| Compound | Space group | Case | Theory | Result | lab value |
|---|---|---|---|---|---|
| NaLa20Ag3S32 | I-4 | - | r²SCANh | bandgap calculated with spin–orbit coupling (SOC) 2.52 eV; calculated density 5.17 g/cm3; energy relative to competing phases 20 meV per atom | - |
| Pb4Se3S | P4/mmm | - | HSE06 with spin-orbit coupling | ΔE_g (smallest vertical gap minus band gap, HSE06 with SOC) 0.00 eV; decrease in the HSE06 bandgap on including SOC 0.57 eV | - |
| BaGd2Mn2O7 | P42/mnm | - | HSE06 hybrid DFT | computed band gap 0.00 eV | - |
| chalcopyrite AgGaTe2(110) surface | - | - | band alignment (HSE06, as a correction to r²SCAN+rVV10) | HSE06 driving force for photocatalytic H₂ evolution at pH 7 0.07 eV; band-edge overpotential for oxygen evolution χ(O₂) at pH 7 (HSE06) 0.09 eV; HSE06 limiting driving force for water splitting at pH 7 on the most stable surface 0.07 eV | - |
| CuCd4Zn3Sn8Sb16 | I-4 | - | r²SCAN+rVV10 | bulk modulus K 48 GPa | - |
| Zr5CSb3 | P63/mcm | no spin | r2SCAN meta-GGA | calculated density 7.70 g/cm3; cohesive energy E_c 5.72 eV/atom; DOS at E_F 0.694 per eV per atom | - |
| Pb2TeO5 | C2/c | - | G₀W₀@r²SCAN (with r²SCAN's spin-orbit coupling added) | computed E_g^dir (G0W0+SOC) 3.92 eV; computed E_g,dir − E_g (G0W0+SOC) 0.25 eV | - |
| rock-salt TiN | - | - | r²SCANh | E_form -1.96 eV/atom | formation enthalpy -338.1 kJ/mol, or -1.752 eV/atom (cubic, 298 K) |